DFT results

Th2HfTe3S3 (space group P-62m); r2SCAN+rVV10; theoretical density 8.44 g/cm3; cohesive energy 5.62 eV per atom
LuSBr (space group Pmmn); r2SCAN+D4; theoretical density 5.63 g/cm3; E_compound − E_competing phases -15 meV/atom [experiment: density = 5.67 g/cm³ (FeOCl type, X-ray density)]
RbAl(SeO3)2 (space group R-3m); r2SCAN; theoretical density 4.00 g/cm3; E_compound − E_competing phases 17 meV/atom; cohesive energy 4.33 eV per atom
cubic CsPbI3; r2SCAN+rVV10; theoretical density 4.86 g/cm3; E_compound − E_competing phases 59 meV/atom; cohesive energy 2.79 eV per atom
Na2PtGa (space group F-43m); r2SCAN+rVV10; theoretical density 7.46 g/cm3; E_compound − E_competing phases 185 meV/atom; cohesive energy 3.07 eV per atom; N(EF) 0.41 per eV per atom
Zr2CuGa5 (space group I4/mmm); r2SCAN; theoretical density 7.55 g/cm3; E_compound − E_competing phases 11 meV/atom; cohesive energy 4.19 eV per atom; N(EF) 0.24 per eV per atom
LaBO3 (space group R-3c); r2SCAN+rVV10; theoretical density 4.73 g/cm3; E_compound − E_competing phases 83 meV/atom; cohesive energy 7.12 eV per atom [experiment: LaBO3 (high-temperature monoclinic, P21/m): density = 5.06 g/cm³ (directly measured density)]
CeAgSi (space group P-62m); r2SCAN; theoretical density 6.98 g/cm3; E_compound − E_competing phases 38 meV/atom; cohesive energy 4.36 eV per atom; N(EF) 0.32 per eV per atom
Eu2TiO4 (space group I4/mmm); r2SCAN; theoretical density 7.43 g/cm3; E_compound − E_competing phases -8 meV/atom; cohesive energy 6.28 eV per atom; N(EF) 0.37 per eV per atom
NaTaF6 (space group R-3); r2SCAN+rVV10; theoretical density 4.60 g/cm3; cohesive energy 5.33 eV per atom
BaRuGe3 (space group I4mm); r2SCAN; theoretical density 7.08 g/cm3; E_compound − E_competing phases 120 meV/atom; cohesive energy 4.39 eV per atom; N(EF) 0.53 per eV per atom
SrTl2Al2 (space group I4/mmm); r2SCAN+rVV10; theoretical density 7.01 g/cm3; cohesive energy 2.95 eV per atom; N(EF) 0.31 per eV per atom
TaCo2Ni (space group P4/mmm); r2SCAN; theoretical density 12.54 g/cm3; E_compound − E_competing phases 12 meV/atom; cohesive energy 5.69 eV per atom; N(EF) 0.26 per eV per atom
NaLi4Cl5 (space group R-3m); r2SCAN; theoretical density 2.13 g/cm3; E_compound − E_competing phases 10 meV/atom; cohesive energy 3.45 eV per atom
Zr2Ta3Si4 (space group P21/c); r2SCAN+rVV10; theoretical density 9.42 g/cm3; E_compound − E_competing phases -67 meV/atom; cohesive energy 7.13 eV per atom; N(EF) 0.29 per eV per atom
Zn3SbI3 (space group Amm2); r2SCAN+D4; theoretical density 4.95 g/cm3; E_compound − E_competing phases 8 meV/atom
PdCd (space group P4/mmm); PBEsol; theoretical density 11.03 g/cm3; N(EF) 0.24 per eV per atom
NaMoSbO6 (space group Ima2); r2SCAN+U; theoretical density 4.07 g/cm3; E_compound − E_competing phases 17 meV/atom
Sc2CBr2 (space group R-3m); r2SCAN+D4; theoretical density 4.34 g/cm3
BeTe (space group F-43m); r2SCAN+rVV10; theoretical density 5.06 g/cm3; cohesive energy 3.66 eV per atom [experiment: density = 5.09 g/cm³ (zincblende, calculated density), cohesive energy = 661 kJ/mol, or 3.43 eV per atom (heats of formation)]
WOsSi3 (space group I4mm); r2SCAN; theoretical density 11.48 g/cm3; E_compound − E_competing phases 217 meV/atom; cohesive energy 6.17 eV per atom; N(EF) 0.25 per eV per atom
BaDy2NiO5 (space group Immm); r2SCAN; theoretical density 8.17 g/cm3; E_compound − E_competing phases 4 meV/atom
GdRuP (space group P4/nmm); r2SCAN; theoretical density 8.66 g/cm3; E_compound − E_competing phases 104 meV/atom; cohesive energy 5.66 eV per atom; N(EF) 0.39 per eV per atom
CaV2O6 (space group C2/m); r2SCAN+rVV10; theoretical density 3.27 g/cm3; cohesive energy 6.08 eV per atom